Computed values

* Au2Zn2Al, (010) film, about 14 Å thick (on the ordered crystal's own axes), with Cu for the outermost Au: r2SCAN (remark: doubtful: the cells may differ in a second way, such as a distortion that only some of them made, so their differences needn't come from the stated change) density of states within about 0.2 eV of the Fermi level 0.297 states/eV per atom
* ScZrAuZn (space group P4mm), Ta substituting for Zr, 1 in 8: PBEsol lattice constant a 3.281 Å, lattice constant c 6.789 Å, mean distance from the doped site to its 14 nearest neighbours 3.055 Å, change in volume per atom -0.813 %
* YAu2Ga2 (space group P4/nmm, no. 129): PET-MAD-S 1.6 (machine-learned potential) volume 19.5 Å³/atom
* K3AlO3 (space group C2/m), neutral Al vacancy, 28-atom cell: r2SCAN net spin moment of the cell 3 μB, largest spin moment on one atom 0.915 μB
* La2PdNi3Ga4 (space group P-4m2), neutral Ga vacancy (site 2 of 3), 30-atom cell: HSE06 density of states within about 0.4 eV of the Fermi level 0.607 states/eV per atom
* pilsenite (Bi4Te3), substitutional cadmium impurity at the bismuth site (3-fold site), substitution level 1/16: r2SCAN substitution energy 1.03 eV
* YPt2Zn (space group P4/mmm, no. 123), neutral platinum vacancy, relative to the pure elements, supercell of 32 atoms: MACE-MPA-0 (machine-learned potential) defect formation energy 1.53 eV
* LiFeW2O8 (space group C2/c, no. 15), substitutional nickel impurity at the iron site, substitution level 1/4: r2SCAN+rVV10 (remark: not the ground state; doubtful: it includes the strain energy of another functional's geometry) substitution energy 2.09 eV
* Hf5In3 (space group P63/mcm), neutral Hf interstitial, 32-atom cell: HSE06 density of states within about 0.4 eV of the Fermi level 0.683 states/eV per atom
* ordered In0.5Al1.5BP3 (space group P3m1, no. 156), neutral phosphorus vacancy (site 6 of 6), relative to the pure elements, supercell of 36 atoms: SevenNet-0+D3(BJ) (machine-learned potential) defect formation energy 0.12 eV
* Fe6NiGaN2 (space group Fm-3m), neutral Ni-on-Ga antisite, 40-atom cell, from the pure elements: PBEsol defect formation energy 1.04 eV
* Ti3Cr2C2N3 (space group R-3m, no. 166), neutral chromium vacancy, periodic cell with 40 atoms: r2SCAN mean outward shift of the defect site's first shell of neighbours 0.064 Å, largest shift of a host atom 0.099 Å
* VW2CN2 (space group P-6m2, no. 187), substitutional zirconium impurity at the tungsten site, substitution level 1/8: r2SCAN substitution energy -1.59 eV
* Sc5Ru4Au (space group P4/mmm, no. 123): LDA (remark: doubtful: it includes the strain energy of another functional's geometry) energy of formation -0.66 eV/atom
* LiCaCoH6 (space group F-43m, no. 216), (110) surface plane, film thickness 9.4 Å: TASK ionization energy 4.76 eV
* Cs2PbCl6 (cesium hexachloroplumbate(IV)) (space group P-3m1, no. 164): PBEsol mean electron mass 0.60 m_e